Computed values

PET-OMat-S (machine-learned potential) predicts that Hg2SeTe (0 1 0) (space group Pmc21, No. 26) (7.7 Å thick film) has a surface energy per unit area of 0.08 J/m².
DFT-LDA gives MgGeAs2 (1 1 0) (space group I-42d, No. 122) (4.2 Å thick film) a surface energy per unit area of 0.67 J/m².
DFT-LDA predicts that Pt2GeSi (0 0 1) (space group P21/c, No. 14) (11.0 Å thick film) (remark: doubtful: it includes the strain energy of another functional's geometry) has a surface energy per unit area of 1.58 J/m².
PET-OMat-S (machine-learned potential) gives the (010) surface of Ti3Cu2Al (space group Pmmn) (16.7 Å film) a surface energy per unit area of 1.93 J/m².
GGA-PBEsol predicts that chalcopyrite CuInSe2 (1 1 0) (space group I-42d, No. 122) (8.3 Å thick film) (remark: doubtful: it includes the strain energy of another functional's geometry) has a surface energy per unit area of 0.40 J/m².
GGA-PBEsol predicts that O3-NaCoO2 (11-20) (space group R-3m, No. 166) (10.1 Å thick film) has a surface energy per unit area of 1.79 J/m².
DFT-LDA gives the (11-20) surface of TaNbN2 (space group P-6m2) (5.9 Å film) (remark: doubtful: it includes the strain energy of another functional's geometry) a surface energy per unit area of 3.24 J/m².
GGA-PBE predicts that hexagonal close-packed Zn (10-10) (13.7 Å thick film) has a surface energy per unit area of 0.67 J/m². Experiment gives Zn (hcp, P63/mmc) a mean surface energy of 0.8 J/m².
MACE-MPA-0 (machine-learned potential) predicts that GeSiN2O (0 0 1) (space group P21, No. 4) (9.6 Å thick film) has a surface energy per unit area of 1.41 J/m².
optB88-vdW predicts that ZrSiC2 (11-20) (space group R3m, No. 160) (8.2 Å thick film) (remark: doubtful: it includes the strain energy of another functional's geometry) has a surface energy per unit area of 1.58 J/m².
GGA-PBEsol gives intermetallic Cu6Zn (1 0 0) (space group C2/m, No. 12) (5.1 Å thick film) a surface energy per unit area of 1.85 J/m².
GGA-PBEsol predicts that the (11-20) surface of MgZnO2 (magnesium zinc oxide) (space group P3m1, No. 156) (9.9 Å thick film) (remark: doubtful: it includes the strain energy of another functional's geometry) has a surface energy per unit area of 1.38 J/m².
PW91 gives the (001) surface of Pb2P2S7 (space group C2) (21.8 Å film) (remark: doubtful: it includes the strain energy of another functional's geometry) a surface energy per unit area of 0.12 J/m².
GGA-PBE predicts that the (001) surface of rutile SnO2 (space group P42/mnm) (4.9 Å film) has a surface energy per unit area of 1.91 J/m².
GGA-PBE gives the (0 0 1) surface of TiV3O8 (titanium vanadium oxide) (space group Immm, No. 71) (9.8 Å thick film) a surface energy per unit area of 0.37 J/m².
SCC-DFTB (tight binding) gives the (1 0 0) surface of AgSi4 (silver silicide) (space group Fmmm, No. 69) (4.9 Å thick film) a surface energy per unit area of 0.53 J/m².
DFT-LDA predicts that the (001) surface of LiZn (space group Fd-3m) (4.5 Å film) has a surface energy per unit area of 1.01 J/m².
PET-MAD-S 1.6 (machine-learned potential) gives tetragonal WSi2 (0 0 1) (15.7 Å thick film) a surface energy per unit area of 2.19 J/m².
GGA-PBEsol predicts that ilmenite-type LiTaO3 (0001) (space group R-3, No. 148) (19.3 Å thick film) (remark: doubtful: it includes the strain energy of another functional's geometry) has a surface energy per unit area of 0.36 J/m².
SCAN gives the (1 1 0) surface of CsKF2 (cesium potassium fluoride) (space group P4/mmm, No. 123) (11.7 Å thick film) (remark: doubtful: it includes the strain energy of another functional's geometry) a surface energy per unit area of 0.12 J/m².
PET-OMAD-S (machine-learned potential) gives hexagonal CdS (11-20) (10.3 Å thick film) a surface energy per unit area of 0.39 J/m².
GGA-PBEsol predicts that the (100) surface of NbTiO4 (space group I-4m2) (3.9 Å film) has a surface energy per unit area of 0.61 J/m².
PET-OMat-S (machine-learned potential) gives intermetallic W2CoNi (1 1 0) (space group Pmmm, No. 47) (8.7 Å thick film) a surface energy per unit area of 2.51 J/m².
GGA-PBEsol predicts that WZ GaAs (10-10) (6.9 Å thick film) has a surface energy per unit area of 0.57 J/m². In the lab, GaAs (F-43m) shows a surface energy of 0.76 J/m² ((110) face, fracture surface energy).